Computed values

tetragonal Li2CdNpF8 in I-4 by r²SCAN+U -> minimum Li–F interatomic distance 1.90 Å, minimum Np–F interatomic distance 2.26 Å, minimum Cd–F interatomic distance 2.32 Å
orthorhombic Nb3Fe4B7 in Cmcm by r2SCAN -> d_NN(B–B) 1.76 Å, minimum Fe–B interatomic distance 2.05 Å, minimum Nb–B interatomic distance 2.38 Å
C2H3CdCl2N3S in P21/c by r²SCAN+rVV10 -> minimum N–H interatomic distance 1.01 Å, minimum C–H interatomic distance 1.08 Å, minimum C–N interatomic distance 1.29 Å, minimum C–S interatomic distance 1.72 Å, minimum Cd–N interatomic distance 2.33 Å, minimum H–Cl interatomic distance 2.36 Å
tetragonal YRuIrB2 in I-4m2 by r2SCAN -> minimum Ir–B interatomic distance 2.12 Å, minimum Ru–B interatomic distance 2.12 Å, minimum Y–Ru interatomic distance 3.06 Å
Hf4AuGeN2 in P-6m2 by r2SCAN -> minimum Hf–N interatomic distance 2.24 Å, minimum Hf–Ge interatomic distance 2.81 Å, minimum Hf–Au interatomic distance 2.90 Å
monoclinic Yb2Co3O8 in C2 by r²SCAN+U -> minimum Co–O interatomic distance 1.84 Å, minimum Yb–O interatomic distance 2.15 Å
HgGaSeBr in P3m1 by r²SCAN+rVV10 -> minimum Ga–Br interatomic distance 2.27 Å, minimum Ga–Se interatomic distance 2.45 Å, minimum Hg–Br interatomic distance 3.61 Å
monoclinic Na2SmBiSe4 in P2/m by r²SCAN+rVV10 -> minimum Sm–Se interatomic distance 2.92 Å, minimum Bi–Se interatomic distance 2.94 Å, minimum Na–Se interatomic distance 3.00 Å
orthorhombic CsDyZnSe3 in Cmcm by r²SCAN+rVV10 -> minimum Zn–Se interatomic distance 2.43 Å, minimum Dy–Se interatomic distance 2.85 Å, minimum Cs–Se interatomic distance 3.60 Å
monoclinic K2TlCrBr6 in P21/c by r²SCAN+U+rVV10 -> minimum Cr–Br interatomic distance 2.52 Å, minimum Tl–Br interatomic distance 3.17 Å, minimum K–Br interatomic distance 3.23 Å
triclinic C22H24Cd2N6O14 in P-1 by r²SCAN+rVV10 -> minimum H–O interatomic distance 0.97 Å, minimum H–C interatomic distance 1.08 Å, minimum C–O interatomic distance 1.25 Å, minimum N–C interatomic distance 1.32 Å, d_NN(C–C) 1.39 Å, minimum Cd–O interatomic distance 2.27 Å
orthorhombic KCaInSe3 in Cmcm by r²SCAN+rVV10 -> minimum In–Se interatomic distance 2.53 Å, minimum Ca–Se interatomic distance 2.97 Å, minimum K–Se interatomic distance 3.34 Å
Ti6NbSb in Amm2 by r2SCAN -> d_NN(Ti–Ti) 2.73 Å, minimum Ti–Nb interatomic distance 2.78 Å, minimum Ti–Sb interatomic distance 2.88 Å
monoclinic AcNpO4 in C2/c by r2SCAN -> minimum Np–O interatomic distance 2.04 Å, minimum Ac–O interatomic distance 2.55 Å
Np2ClF6 in Immm by r2SCAN -> minimum Np–F interatomic distance 2.29 Å, minimum Np–Cl interatomic distance 2.74 Å
Ni3Sn2V(PO4)6 in R3 by r²SCAN+U -> minimum P–O interatomic distance 1.48 Å, minimum V–O interatomic distance 1.84 Å, minimum Ni–O interatomic distance 1.94 Å, minimum Sn–O interatomic distance 2.07 Å
tetragonal Eu2SbH in P4/nmm by r2SCAN -> minimum Eu–H interatomic distance 2.39 Å, minimum Sb–H interatomic distance 3.25 Å
NbIrCuGa in F-43m by r2SCAN -> minimum Ir–Ga interatomic distance 2.67 Å, minimum Nb–Cu interatomic distance 2.67 Å, minimum Nb–Ir interatomic distance 2.67 Å
orthorhombic Sc6PtCu2 in Immm by r2SCAN -> d_NN(Cu–Cu) 2.30 Å, minimum Sc–Cu interatomic distance 2.64 Å, minimum Sc–Pt interatomic distance 2.80 Å
PbOsO4 in Cmcm by r2SCAN -> minimum Os–O interatomic distance 1.89 Å, minimum Pb–O interatomic distance 2.43 Å
monoclinic Na2CuSb2 in C2/m by r²SCAN+rVV10 -> minimum Cu–Sb interatomic distance 2.60 Å, minimum Na–Sb interatomic distance 3.13 Å
monoclinic Li3In(AsO4)2 in C2/m by r2SCAN -> minimum As–O interatomic distance 1.65 Å, minimum Li–O interatomic distance 1.91 Å, minimum In–O interatomic distance 2.15 Å
rhombohedral K4Tb3HoS8 in R-3m by r²SCAN+rVV10 -> minimum Ho–S interatomic distance 2.75 Å, minimum Tb–S interatomic distance 2.76 Å, minimum K–S interatomic distance 3.16 Å
tetragonal Sc12RuIn3 in P4/mmm by r2SCAN -> minimum Sc–Ru interatomic distance 2.92 Å, d_NN(Sc–Sc) 2.92 Å, minimum Sc–In interatomic distance 3.18 Å